{"compound": "a Ga vacancy near the interface of pseudomorphic Al0.25Ga0.75N on GaN(0001)", "system": "3.6 Å into the GaN from interface 1, the Ga face, (0001), of GaN against Al0.25Ga0.75N, at a site bonded to 4 N", "method": "TASK", "remark": "one site in one model; a metastable level in HSE06; the defect moves or rebonds away from this site; the same calculation in HSE06 missed its lab check", "E(+3/+2) − E_V, with E_V of GaN [eV]": 0.66}
{"compound": "V_O defect in the interface region of Al2SiO5 on GaN(0001)", "system": "4.8 Å into amorphous Al2SiO5 from interface 2 (N face, (000-1), of GaN), site bonded to 3 Al", "method": "r²SCAN", "remark": "one site in one model; one charge is only metastable; not converged with the cell's size; the same calculation in HSE06 missed its lab check", "E(+1/0) − E_V, with E_V of GaN [eV]": 2.46}
{"compound": "H interstitial near the interface of fully strained Al0.5Ga0.5N on GaN(0001)", "system": "2.6 Å into the Al0.5Ga0.5N from interface 2, the N face, (000-1), of GaN against Al0.5Ga0.5N, bonded to 1 Ga + 1 N at charge +1, bonded to 1 Al + 2 Ga at charge -1", "method": "TASK", "remark": "one site in one model; one charge is only metastable; the same calculation in HSE06 missed its lab check", "E(+1/0) − E_V, with E_V of GaN [eV]": 3.25}
{"compound": "V_Ga near the HfO2/(0001)-oriented GaN interface", "system": "GaN side of interface 2, the N-face (000-1) of GaN facing HfO2, 4.2 Å in, 4 N neighbours", "method": "HSE", "remark": "one site in one model; the defect moves or rebonds away from this site; includes a wider rearrangement of the stack; not converged with the cell's size; this method missed its lab check", "E(+4/+3) − E_V, with E_V of GaN [eV]": 0.52, "distance below the GaN CBM of the Fermi level at which charge states +4 and +3 have equal formation energy [eV]": 2.69, "(+4/+3) charge transition level above the a-HfO2 VBM [eV]": 1.16, "thermodynamic transition level (+4/+3), energy below the conduction band minimum of amorphous HfO2 [eV]": 4.39}
{"compound": "N vacancy with 2 F atoms added near the interface between Si3N4 and the polar faces of GaN", "system": "depth 1.4 Å in the GaN, Ga-polar (0001) face against Si3N4, interface 1", "method": "HSE", "remark": "one site in one model; the defect moves or rebonds away from this site; this method missed its lab check", "E(+1/-1) − E_V, with E_V of GaN [eV]": 3.06}
{"compound": "N on O's site near the interface of SiO2 on the polar faces of GaN", "system": "0.7 Å into the amorphous SiO2 from interface 1, the Ga face, (0001), of GaN against SiO2, at a site bonded to 2 Ga + 1 Si", "method": "HSE", "remark": "one site in one model; this method missed its lab check", "E(+1/0) − E_V, with E_V of GaN [eV]": 0.80, "distance below the GaN CBM of the Fermi level at which charge states +1 and 0 have equal formation energy [eV]": 2.41, "(+1/0) charge transition level above the a-SiO2 VBM [eV]": 1.84, "thermodynamic transition level (+1/0), energy below the conduction band minimum of amorphous SiO2 [eV]": 5.63, "E(0/-1) − E_V, with E_V of GaN [eV]": 1.94, "distance below the GaN CBM of the Fermi level at which charge states 0 and -1 have equal formation energy [eV]": 1.27}
{"compound": "Si on Ga's site with added H near the interface of Al2O3 on GaN(0001)", "system": "3.5 Å into the GaN from interface 1, the Ga face, (0001), of GaN against Al2O3", "method": "HISS", "remark": "one site in one model; the passivant doesn't stay bonded at the defect; its depth differs with its charge; the same calculation in HSE06 missed its lab check", "E(+2/0) − E_V, with E_V of GaN [eV]": 3.07}